First-principles data

Formula	Space group	System	Functional	Remark	Result	experiment
Nb3B2	P4/mbm	-	r2SCAN+SOC	-	density of states within about 0.4 eV of the Fermi level 0.291 states/eV per atom	-
orthorhombic chromium aluminum selenide (CrAlSe3)	No. 36	-	LDA	-	largest spin moment on one atom 3.327 μB	-
hexagonal magnesium nickel phosphide (MgNi6P4)	No. 187	-	r2SCAN-L	doubtful: it includes the strain energy of another functional's geometry	formation energy -0.49 eV per atom	-
Sc14Hf14Ir19Pd2	P-1	middle pair	HSE06	doubtful: it includes the strain energy of another functional's geometry	interaction energy of the pair (negative for attraction) 0.064 eV	-
Pb2SnSeTe2	P3m1	(11-20) surface, 11.1 Å film	HSE06	-	electron affinity 3.83 eV	-
tetragonal thorium ruthenium silicide (ThRuSi3)	No. 107	neutral point defect V(Si) (5-fold site), 25-atom supercell	HSEsol	-	density of states within about 0.4 eV of the Fermi level 0.246 states/eV per atom	-
monoclinic silicon(IV) oxide	No. 5	point defect C(Si) (site 1 of 4), 12.5% C-doped	DD-PBE0	-	calculated widest gap near the Fermi level 11.21 eV; calculated gap between filled and empty levels 11.21 eV	undoped SiO2 (amorphous, fused silica): band gap = 9.0 eV (298 K)
hexagonal calcium copper silicide (CaCu2Si)	No. 194	(10-10) face, 10.5 Å thick film	PBEsol	doubtful	density of states within about 0.2 eV of the Fermi level 0.472 states/eV per atom	-
orthorhombic calcium copper selenide (Ca4CuSe5)	No. 71	-	HSE06	-	calculated band gap 0.00 eV	-
rhombohedral Zn2Si33C35	No. 146	distant dopant pair	PBEsol	doubtful	interaction energy of the pair (negative for attraction) -0.162 eV	-
zircon-type lutetium vanadate	No. 141	point defect Ag(V), 25% Ag-doped	r2SCANh+SOC	-	calculated widest gap near the Fermi level 2.612 eV; calculated gap between filled and empty levels 1.174 eV	undoped LuVO4 (I41/amd): band gap = 3.8 eV (single crystal)
rhombohedral potassium gold selenide (K3AuSe2)	No. 167	neutral point defect Se(Au), 24-atom supercell	r2SCAN	-	mean outward shift of the defect site's first shell of neighbours 0.198 Å; largest shift of a host atom 0.198 Å	-
GdCu2In	Fm-3m	(110) surface, 4.6 Å film	PBEsol	-	density of states within about 0.2 eV of the Fermi level 1.118 states/eV per atom; spin polarisation near the Fermi level -36.73 %; largest spin moment on one atom 6.932 μB	-
antifluorite dimagnesium germanide	No. 225	point defect Ir(Mg), 1 out of 32	r2SCAN+rVV10	doubtful: the moment doesn't fit the electron count, so bands are partly filled on this k-mesh	net spin moment of the cell 1.897 μB; largest spin moment on one atom 0.742 μB	-
Zr2SSe3	Pmn21	sheet, 2 layers	HSE06+D3	doubtful	ionization energy 6.21 eV	-
orthorhombic zirconium cobalt nickel antimonide (Zr2CoNiSb2)	No. 43	point defect Pt(Co), 1 out of 4	HSE06	-	density of states within about 0.4 eV of the Fermi level 0.379 states/eV per atom	-
hexagonal barium iridium oxide (Ba2IrO6)	No. 186	point defect Fe(Ir), 1 out of 4	PBEsol	-	density of states within about 0.4 eV of the Fermi level 0.616 states/eV per atom; spin polarisation near the Fermi level -18.55 %; net spin moment of the cell 5.152 μB; largest spin moment on one atom 2.075 μB	-
orthorhombic zinc tin oxide (Zn3Sn2O7)	No. 36	neutral point defect H(i), 48-atom supercell	PBEsol	-	calculated widest gap near the Fermi level 1.058 eV; calculated gap between filled and empty levels 0.000 eV	-
monoclinic YAu4 intermetallic	No. 12	(100) face, 10.0 Å thick film	rMS-RPBEl	doubtful: it includes the strain energy of another functional's geometry	surface energy 1.19 J/m²	-
monoclinic ordered Cd0.6Zn0.4S0.2Se0.8	No. 8	neutral point defect V(Zn) (site 1 of 2), 30-atom supercell	PBEsol	doubtful: the moment doesn't fit the electron count, so bands are partly filled on this k-mesh	net spin moment of the cell 0.532 μB; largest spin moment on one atom 0.072 μB	-
monoclinic Sr2CuP2O8	No. 12	(001) face, 6.3 Å thick film	HISS	not the ground state	largest spin moment on one atom 0.795 μB	-
orthorhombic HfAuIn intermetallic	No. 63	-	PBEsol	-	density of states within about 0.2 eV of the Fermi level 0.392 states/eV per atom	-
trigonal Ba3FeSb2O6	No. 164	-	PBEsol	not the ground state	volume 16.5 Å³ per atom	-
monoclinic Ba2PdPH	No. 11	(010) face, 8.8 Å thick film	PBEsol	-	calculated band gap 0.95 eV	-
trigonal Pd3AgCu2Au2In4	No. 156	-	PBEsol	doubtful: the cell and its end members may not have kept one structure	energy of mixing from Pd3AgCu4In4 and Pd3AgAu4In4 in the P3m1 structure -10.52 meV/atom	-
hexagonal yttrium ruthenium phosphide (YRuP)	No. 189	neutral point defect V(P) (next to 3 Ru and 6 Y), 27 atoms per supercell, pure elements as reference	HSE06	doubtful: it includes the strain energy of another functional's geometry	formation energy 4.75 eV	-
tetragonal NbVMo6 intermetallic	No. 123	point defect Ti(Mo) (site 2 of 3), 1 out of 24	HSE06	-	substitution energy -0.18 eV	-
tetragonal Al2Se2Te	No. 109	point defect Cl(Se), 1 out of 16	TM	-	calculated widest gap near the Fermi level 1.858 eV; calculated gap between filled and empty levels 0.000 eV	-
body-centered cubic elemental sodium	-	(111) face, 9.6 Å thick film	HSE06	-	calculated band gap 0.00 eV	bulk Na (bcc, Im-3m): band gap = 0 eV (a metal, no gap)
monoclinic lanthanum nickel oxide (LaNi2O4)	No. 15	point defect Zr(La), 1 out of 4	r2SCAN	-	lattice constant a 8.050 Å; lattice constant b 9.596 Å; lattice constant c 5.706 Å; mean distance from the doped site to its 8 nearest neighbours 2.245 Å; change in volume per atom -4.741 %	-
tetragonal Rh2PtIn intermetallic	No. 139	-	HSE12s	-	density of states within about 0.4 eV of the Fermi level 0.808 states/eV per atom	-
Y3AgCu2	P4/mmm	-	r2SCAN	-	lattice constant a 3.508 Å; lattice constant c 10.63 Å; density 6.367 g/cm³; mean distance to the nearest neighbour 3.027 Å; shortest distance between two atoms 3.004 Å	-